Simulation summary

| Crystal | Space group | System | Functional | Remark | Result |
|---|---|---|---|---|---|
| BaSr2VO5 | #140 | - | hybrid DFT (HSE06) | - | theoretical smallest direct gap 2.57 eV |
| HgSiI2(302) slab | #51 | - | r2SCAN+rVV10 | perhaps lowered by a distortion | surface energy γ 0.10 J/m^2 |
| Ca2Pt3Ga | #166 | - | DFT (r2SCAN) | - | bulk modulus B 127 GPa |
| SrCa3O4 | #221 | - | DFT (r2SCAN) | - | bulk modulus B 110 GPa |
| Ac3BiSe3 | #161 | - | DFT (r2SCAN) | - | bulk modulus B 54 GPa |
| ScZr3C3Sb | #186 | - | DFT (r2SCAN) | - | D_calc 6.38 g/cc; E_coh per atom 6.77 eV per atom; density of states at the Fermi level 0.322 per eV per atom |
| Tc3Ni(10-10) slab | #194 | non-spin-polarized | DFT (r2SCAN) | - | surface energy γ 2.76 J/m^2 |
| LaAlN2(11-21) slab | #152 | - | r2SCAN+rVV10 | may be polar | surface energy γ 1.99 J/m^2 |